compound; functional; spacing [Å]
Cu(001)/HfO2(101) (tetragonal zirconia type) interface; r²SCAN+rVV10; 1.71
W(110)/ZrO2(001) (baddeleyite type) interface; r²SCAN+rVV10; 1.42
Ta(110)/orthorhombic perovskite-structured YAlO3(100) interface; r²SCAN+rVV10; 1.89
Cr(110)/Al2O3(100) (β-gallia type) interface; r²SCAN+rVV10; 2.45
Pd(001)/Sr-terminated orthorhombic perovskite-structured SrHfO3(101) interface; r²SCAN+rVV10; 2.34
Pt(001) on Mg2SiO4(100) (olivine structure); r²SCAN+rVV10; 2.08
Pt(001) on Sr-ended SrZrO3(010) (orthorhombic perovskite structure); r²SCAN+rVV10; 2.37
Fe(110)/SnO2-terminated cubic perovskite-structured BaSnO3(001) interface; r²SCAN+rVV10; 1.82
Pd(001)/spinel-structured MgGa2O4(001) interface; r²SCAN+rVV10; 2.22
W(110) on SrHfO3(001) (orthorhombic perovskite structure); r²SCAN+rVV10; 1.45
V(110)/fluorite-structured ThO2(110) interface; r²SCAN+rVV10; 1.44
Cd(0001) on LiTaO3(10−10) (lithium niobate structure); r²SCAN+rVV10; 2.56
TiN(001)/TiO2-terminated cubic perovskite-structured BaTiO3(001) interface; r²SCAN+rVV10; 1.86
Cd(0001)/scheelite-structured CaWO4(001) interface; r²SCAN+rVV10; 2.77
Ni(001)/orthorhombic perovskite-structured YAlO3(001) interface; r²SCAN+rVV10; 1.64
Ni(001) on TiO2(110) (rutile structure); r²SCAN+rVV10; 1.37
Pt(001)/olivine-structured BeAl2O4(100) interface; r²SCAN+rVV10; 1.76
Mo(110)/Ca-terminated orthorhombic perovskite-structured CaZrO3(010) interface; r²SCAN+rVV10; 2.36
CuPd(110)/orthorhombic perovskite-structured LaScO3(100) interface; r²SCAN+rVV10; 2.02
Re(0001) on GeO2(110) (rutile structure); r²SCAN+rVV10; 2.07
Pt(001) on CaSnO3(001) (orthorhombic perovskite structure); r²SCAN+rVV10; 1.94
Mo(110) on YAlO3(001) (orthorhombic perovskite structure); r²SCAN+rVV10; 1.61
Ir(001)/rock salt-structured CaO(001) interface; r²SCAN+rVV10; 2.50
Ni(001)/bixbyite-structured Y2O3(110) interface; r²SCAN+rVV10; 1.92
TiN(001)/wurtzite-structured BeO(11−20) interface; r²SCAN+rVV10; 2.75
W(110)/orthorhombic perovskite-structured NaTaO3(010) interface; r²SCAN+rVV10; 2.30
Ta(110)/A-type sesquioxide-structured La2O3(0001) interface; r²SCAN+rVV10; 1.50
TiAl(101) on Al2O3(01−12) (corundum structure); r²SCAN+rVV10; 1.82
Ti(0001)/rhombohedral oxyfluoride-structured YOF(0001) interface; r²SCAN+rVV10; 1.23
Ir(001)/X1 oxyorthosilicate-structured La2SiO5(−101) interface; r²SCAN+rVV10; 1.63
Ag(001) on Zr-ended SrZrO3(010) (orthorhombic perovskite structure); r²SCAN+rVV10; 2.30
Pt(001)/ZrO2(210) (polar orthorhombic hafnia type) interface; r²SCAN+rVV10; 2.06